First-principles data

freestanding (111)-oriented film of cubic HfO₂ (P4̄3m, 5 cation layers thick), each surface carrying 1 added HF per 44 Å²
functional: r²SCAN+rVV10
remark: not checked against measurements; the film left that phase as it relaxed, and what it became depends on the search
spacing between cation layers 1 and 2 (counted from the surface, mean of both faces): 2.922 Å
spacing between cation layers 2 and 3 (counted from the surface, mean of both faces): 2.948 Å

unsupported (100) nanosheet comprising 6 cationic layers of antipolar Pbca-ZrO₂, planes indexed using lattice constants 10.1, 5.3, 5.1 Å, after adsorption of 1 HF on each face of the 27 Å² cell
functional: r²SCAN+rVV10
remark: not checked against measurements
spacing between cation layers 1 and 2 (counted from the surface, mean of both faces): 2.322 Å
spacing between cation layers 2 and 3 (counted from the surface, mean of both faces): 2.712 Å
spacing between cation layers 3 and 4 (counted from the surface, mean of both faces): 2.323 Å